Simulation summary

According to vdW-DF-C09, Ti2RhAl3 [P3m1] has a density of electronic states g(E) within roughly 0.2 eV on either side of the Fermi level of 0.596 states/eV per atom.
At the DFT-r2SCAN level, BaZnGaSi2 [I-4m2] shows a density of electronic states g(E) within roughly 0.2 eV on either side of the Fermi level of 0.189 states/eV per atom, a directionally averaged bare plasma frequency of 4.497 eV, an intraband plasma frequency ωp (E ∥ ab) of 5.250 eV, a Drude ħω_p (c-axis component) of 2.356 eV, a ρ0λ averaged over transport directions of 24.03 10⁻¹⁶ Ω m² and an ab-plane ρ × λ of 18.14 10⁻¹⁶ Ω m².
According to DFT-r2SCAN, CuPN2 [I-42d] (+1.5% uniaxial strain along [110]) has a calculated minimum direct energy gap of 2.412 eV.
According to SOGGA, TaWTi2C4 [P3m1] has an enthalpy of formation of -0.21 eV/atom.
At the PET-OMAD-S (machine-learned potential) level, MgHgI2 [P63/mmc] shows an enthalpy of formation of -0.82 eV/atom.
At the DFT-r2SCAN level, scandium digermanide [Cmcm] (+2.4% axial strain in the [001] direction) shows a maximum distance from Ge to its first-shell neighbors of 3.054 angstrom and an average transverse strain of -0.630 %.
At the DFT-PBEsol level, BaGa2SiIn [Fmm2] shows a mean interatomic distance between silicon and its 4 nearest neighbouring atoms of 2.608 angstrom.
According to LAK, B2 CoGa has a density of electronic states g(E) within roughly 0.2 eV on either side of the Fermi level of 0.585 states/eV per atom and an average vF of 2.430 10⁵ m/s.
At the DFT-r2SCAN level, ZnMnSn [P4/nmm] (lattice fixed to that of MgMnSn) shows a mean nearest-neighbour distance of 2.881 angstrom and an average of the 9 shortest interatomic distances from the Zn site of 2.948 angstrom.
According to HISS, Au2In2SnSb [P-4m2] has a volume of 24.5 Å3/atom.
At the DFT-r2SCAN level, Y2SeH4 [R-3m] shows a hole eff. mass (directional harmonic avg.) of 0.149 m0.
According to HSE03, Mo6PtAl [Pm-3] has a density of electronic states g(E) within roughly 0.2 eV on either side of the Fermi level of 0.396 states/eV per atom.
According to Stillinger-Weber (force field), Cd5SSe3Te [R3m] has an elastic constant C44 of 27.41 GPa, a Hill-averaged Poisson ratio of 0.263, a polycrystalline P-wave velocity of 3.995 km s⁻¹, an isotropic aggregate VS of 2.265 km s⁻¹ and a Debye characteristic temperature from elastic data of 246.2 K.
At the PET-OMat-S (machine-learned potential) level, Ba2AuAs [R-3m] shows a volume of 39.3 Å3/atom.
At the r²SCAN+SOC level, Y2GeC [R-3m] shows a density of electronic states g(E) within roughly 0.2 eV on either side of the Fermi level of 0.236 states/eV per atom and an average vF of 7.069 10⁵ m/s.
At the DFT-HSE06 level, GaAl4P5 [I-4] shows a calculated bandgap energy of 2.30 eV.
According to SCAN, Tl2GeClBr3 [Immm] has a calculated bandgap energy of 1.31 eV.
At the DFT-HSE06 level, MgZn4SSe4 [I-4m2] (-1% uniaxial strain along [001]) shows an average transverse strain of 0.377 %.
According to DFT-r2SCAN, HfPt3Zr4N2 [Fmmm] has a minimum optical phonon frequency ω_min at the Γ point (imaginary modes negative) of -295.9 cm⁻¹.
According to MACE-MPA-0 (machine-learned potential), YPtGe [P63mc] has an elastic constant C44 of 50.33 GPa, a Hill-averaged Poisson ratio of 0.328, a polycrystalline P-wave velocity of 4.099 km s⁻¹, an isotropic aggregate VS of 2.072 km s⁻¹ and a Debye characteristic temperature from elastic data of 254.2 K.
According to vdW-DF3-opt2, Al2O3 [R3m] (+3% biaxial strain in the (0001) plane, other dimensions held) has an E_strain of 28.36 meV/atom and an average in-plane normal stress (+ tensile, − compressive) of 15.37 GPa.
According to WC, TaNi2P2 [P-3m1] has a density of electronic states g(E) within roughly 0.2 eV on either side of the Fermi level of 0.547 states/eV per atom.
According to DFT-PBEsol, ceria (CeO2) [Fm-3m] (-2.4% biaxial strain in the (001) plane, other dimensions held) has a mean nearest-neighbour distance of 2.303 angstrom, a distance from oxygen to the closest atom in its first coordination shell of 2.303 angstrom and a maximum distance from O to its first-shell neighbors of 2.303 angstrom.
According to DFT-PBEsol, HfRhCuSn [F-43m] has a volume of 16.2 Å3/atom.